r2SCAN-D4/SMD//B3LYP-D4 with 12 explicit outer waters run on [Sc(H2O)7]^3+ + SO4^2- = [Sc(SO4)(H2O)5]^+ + 2 H2O (aqueous), ligand, in any protonation state: sulfate (remark: the same calculation in ωB97M-V/SMD missed its lab check; the method's mean absolute error on like measurements is 1.9 log units) finished: log stability constant (log₁₀ K) at 25 °C = 7.5
r²SCAN run on Lu-substituted GaN in the layered hexagonal phase, kept flat, with Lu at 16.7% cation-site occupancy, stress-free, one quasi-random Ga40Lu8N48 cell (remark: not checked against measurements) finished: energy relative to the wurtzite phase = 360.3 meV per formula unit
HSE06//r2SCAN+rVV10 run on AlN(0001) with 75% of the surface Al atoms terminated by NH2 and 25% by NH3, after replacement of 9.0 NH2/nm² with Br, reaction NH2(surface) + HBr(g) → Br(surface) + NH3(g), 1.00 nm² cell (remark: not checked against measurements; a rebuilt layer, which a real surface needn't reach; the polar slab has an unscreened field) finished: mean ΔE_rxn from zero up to this coverage = -0.44 eV, interval-averaged reaction energy (coverage from 6.0/nm² to the current coverage) = 0.06 eV
rev-vdW-DF2 run on HNMe2 adsorbed on bare RuAl(110), coverage 1.00 per nm², intact finished: min. d(N–Ru), adsorbate N to surface Ru = 2.27 Å